Calculated properties

## reduced-density amorphous InGaZnO4 (ρ = 5.53 g cm⁻³), In atom (neighbours O at 2.04, 2.15, 2.17, 2.21 and 2.26 Å; nearest metal In at 3.07 Å; 4.82 Å from the defect) at an O vacancy (charge +1; the missing O was bonded to 1 In and 2 Ga; nearest metals Ga at 1.7 Å, In at 1.8 Å, Ga at 2.5 Å, Zn at 3.4 Å and In at 3.4 Å)
LAK on r²SCAN geometries results
remark: not checked against measurements; a learned potential made the glass; the isotropic part lacks core polarization; this form is never the stable one in HSE06
isotropic ¹¹⁵In hyperfine coupling: 119 MHz
principal ¹¹⁵In hyperfine value (smallest in size): 115 MHz
principal ¹¹⁵In hyperfine value (middle in size): 115 MHz
principal ¹¹⁵In hyperfine value (largest in size): 128 MHz

## polar orthorhombic (Pca21) ZrO2 with Sr on 6.25% of the cation sites and Mo on 6.25% of the cation sites, stress-free, one quasi-random Zr28Sr2Mo2O64 cell
r²SCAN+rVV10 results
density: 5.941 g/cm³
effective polar phonon frequency: 268 cm-1

## alpha-silicon nitride in P31c, no. 159, Zn incorporated on the Si sublattice, on the 6c site with 4 N neighbours at a mean 1.73 Å
r²SCAN with HSE06 band edges + a polaron self-interaction correction results
remark: a charge may not be stable; the host's gap may be too narrow
transition level above valence band (-1/-2): 1.96 eV
transition level below conduction band (-1/-2): 4.17 eV

## a-In–Ga–Zn–O with cation ratio In:Ga:Zn = 5:1:6, O atom (neighbours Ga at 1.85 Å (which has 4 O), Zn at 2.03 Å (4 O), In at 2.12 Å (5 O); 3.22 Å from the defect) at an O vacancy (charge 0; the missing O was bonded to 3 In; nearest metals In at 1.3 Å, In at 2.2 Å, In at 3.0 Å, Zn at 3.3 Å and In at 3.3 Å)
r²SCAN with a full core hole results
remark: such values missed their lab check; a learned potential made the glass; includes a lasting rearrangement of the glass
shift of the onset of the O K-edge absorption (relative to the same atom without the defect): -0.46 eV
shift of the centroid of the O K-edge absorption (relative to the same atom without the defect): 0.23 eV

## [HfCl2(OH)2(H2O)2] in water, distorted octahedral, singlet
B3LYP-D4/C-PCM with no outer waters results
O-H bond length of the most positive H: 0.972 Å
zero-point energy: 193.4 kJ/mol
coordination number of Hf: 6

## adsorbed rhodium cluster of 6 atoms on the clean Ta-terminated θ-TaN(0001) surface, unreacted with the surface
PBEsol results
remark: the same calculation in r2SCAN+rVV10 missed its lab check; a larger cell may hold a lower, longer shape
energy of the heaped or upright form less the flat-lying form: 3.99 eV

## wurtzite AlN, stress-free, lowest unconstrained path found for polarization reversal in 48 formula units
r²SCAN+rVV10 results
remark: not checked against measurements
switching barrier: 95.0 meV per formula unit

## fluorite-type cobalt disilicide, Ga incorporated on the Co sublattice
PBEsol results
remark: not checked against measurements
relaxation volume: 9.6 Å³
slope of the formation energy with tensile biaxial strain in the (001) plane: -91 meV/%
slope of the formation energy with tensile strain under uniaxial stress along [100]: -28 meV/%

## slab model of the antipolar orthorhombic Pbca HfO2 (100) surface (free-standing, 3 cation layers), indexed on a 10.0 × 5.2 × 5.0 Å cell, bare
r²SCAN+rVV10 results
remark: this method missed its lab check; it may have no barrier to the lower form; only metastable
change from the bulk in the spacing between cation layers 1 and 2 (counted from the face with the higher vacuum level): -1.1 %
change from the bulk in the spacing between cation layers 2 and 3 (counted from the face with the higher vacuum level): -0.8 %

## manganese-doped o-HfO2 (Pbcn), dopant content 3.12% of cation sites, compensating oxygen-vacancy content 1.56% of oxygen sites, stress-free, one quasi-random Hf31MnO63 cell
r²SCAN results
remark: not checked against measurements
energy relative to the polar Pca21 phase: 37.1 meV per formula unit

## V2GaC in P63/mmc
r²SCAN results
remark: not checked against measurements
Fermi surface area summed over both spins: 25.9 Å⁻²
mean Fermi velocity: 3.83 ×10⁵ m/s
density of states at the Fermi level: 0.590 states/(eV atom)

## N dopant at the O site of amorphous Ga-Zn-O with cation ratio Ga:Zn = 1:2, at an O site originally bonded to Zn at 1.95 Å, Zn at 1.97 Å, Zn at 2.00 Å, Zn at 2.02 Å
r²SCAN results
remark: a learned potential made the glass; not checked against measurements, and a related check on crystals missed; one site in one model
reaction energy of filling the O vacancy (negative if favourable) (from ½N2, charge 0 when empty and -1 when filled, Fermi level at the conduction band minimum): 0.05 eV
reaction energy of filling the O vacancy (negative if favourable) (from ½N2, charge +2 when empty and -1 when filled, Fermi level at the conduction band minimum): 0.10 eV

## gaseous InH2Et, name: ethyldihydridoindium
CCSD(T)//ωB97X-D3(BJ) results
remark: not checked against measurements
vertical ionization energy: 9.30 eV
adiabatic ionization energy: 8.27 eV
vertical electron affinity: 0.15 eV
adiabatic electron affinity: 0.47 eV
anion vertical detachment energy: 1.10 eV

## Si0.5Ge0.5(100)-(2×1):H (1 H per dimer atom), methylsilane adsorbed, 1.22 nm² cell
optB88-vdW//r²SCAN+rVV10 results
remark: not checked against measurements; one random arrangement of the alloy
molecular adsorption energy (negative if bound): -0.34 eV

## Al(N(CH3)2) adsorbed on Al-terminated θ-CuAl2(001) precovered with 13.7 O per nm², 1.46 nm² cell
RPBE//rev-vdW-DF2 results
remark: the same calculation in rev-vdW-DF2 missed its lab check on clean surfaces; the surface itself rearranges; the layer rearranges into a lower form than its reference; may include a further rebuilding of the surface
formation energy (against Al(s), CH4(g), NH3(g) and H2(g)): 1.27 eV
change in adsorption energy from the clean surface (positive if weaker): -0.70 eV

## gas-phase dissociative electron attachment e⁻ + GeMe2Br2 → GeMe2Br⁻ + Br
B2GP-PLYP-D3(BJ)//ωB97X-D3(BJ) results
remark: not checked against measurements
thermochemical threshold energy at 0 K: 1.58 eV